Simulation summary

HISS run on MgYAu4Zn2, (11-20) thin film, about 9 Å thick finished: N(E) within ~0.2 eV of E_F = 0.398 states/eV per atom
HSEsol run on Zn4S3Se (space group R3m) finished: calculated maximum bandgap in the neighbourhood of the Fermi energy = 2.600 eV, calculated energy separation between the highest filled and lowest empty states = 2.600 eV
LDA run on Cr2TaNbF12 (space group I4/mmm, tetragonal) (remark: doubtful: it includes the strain energy of another functional's geometry) finished: ΔH_mix relative to CrTaF6 (P4/mmm) and CrNbF6 (P4/mmm) = -9.199 meV atom⁻¹
vdW-DF-cx run on Ta4WC5 (space group C2/m), (100) surface, 18.0 Å film (remark: doubtful: it includes the strain energy of another functional's geometry) finished: surface energy γ = 3.71 J/m^2
r2SCAN run on L12 Ni3In, substitutional beryllium impurity at the nickel site (Be_Ni), 1 in 24 finished: N(E) within ~0.4 eV of E_F = 0.743 states/eV per atom, spin polarization P close to the Fermi level = -44.41 %, net spin magnetisation per cell = 5.56 Bohr magnetons, maximum spin magnetic moment on a single atom = 0.389 Bohr magnetons
PBEsol run on CoNiZnGe (space group F-43m, cubic), neutral germanium-on-cobalt antisite (Ge_Co), 32-atom cell, from the pure elements finished: defect formation energy = 2.03 eV
PBEsol run on GaAl3B2As6 (space group P3m1, trigonal), substitutional selenium impurity at the arsenic site (Se_As) (site 3 of 6), 1 in 24 finished: calculated energy separation between the highest filled and lowest empty states = 0.000 eV
r2SCAN+rVV10 run on 1T-SnSe2, substitutional molybdenum impurity at the tin site (Mo_Sn), 1 in 9 finished: energy of substitution = 0.83 eV